First-principles data

With vdW-DF3-opt2, we obtain for 1T-TiTe2 in P-3m1 an exfoliation energy of 27.7 meV/Å².

With r2SCAN+rVV10, we obtain for GdO(NO3) in Cmme an exfoliation energy of 13.18 meV/Å².